Computed values

| formula | case | functional | remark | result |
|---|---|---|---|---|
| O vacancy plus H close to the interface between SiO$_2$ and a polar face of GaN | 1.2 Å from the Ga-face GaN (0001) interface (interface 1) into the amorphous SiO$_2$ | HISS | one site in one model; the passivant doesn't stay bonded at the defect; includes a wider rearrangement of the stack; the same calculation in HSE06 missed its lab check | ε(+3/+1) − E$_{VBM}$, GaN 2.03 eV |
| O on N's site with added H near the interface of Al2SiO5 on GaN(0001) | 4.1 Å into the GaN from interface 1, the Ga face, (0001), of GaN against Al2SiO5 | r2SCAN | one site in one model; one charge is only metastable; its depth differs with its charge; the same calculation in HSE06 missed its lab check | ε(+2/+1) − E$_{VBM}$, GaN 2.86 eV |
| Ga dangling bond with three N back-bonds plus an added S atom near the interface between Si$_3$N$_4$ and the polar faces of GaN | at a depth of 0.6 Å in GaN, measured from interface 1 between its Ga face (0001) and Si$_3$N$_4$ | r2SCAN | one site in one model; a lower structure may be missing; the passivant also bonds to other atoms; its rebonding leaves an atom further out short of a bond; the same calculation in HSE06 missed its lab check | ε(+1/-1) − E$_{VBM}$, GaN 1.20 eV |
| Al$_2$O$_3$/GaN(0001) interface with a nearby nitrogen vacancy | at a depth of 0.9 Å in GaN, measured from interface 2 between its N face (000$\bar{1}$) and Al$_2$O$_3$ | TASK | one site in one model; includes a wider rearrangement of the stack; a lower state of another sort isn't counted; the same calculation in HSE06 missed its lab check | ε(+3/+1) − E$_{VBM}$, GaN 0.08 eV |